Computed values

C9H5N3 [P21/c] was studied in r2SCAN+rVV10, where its formation enthalpy equals 0.13 eV per atom.
Within r2SCAN, Ca3In2Al [Cmmm] is found to have a formation enthalpy of -0.45 eV per atom.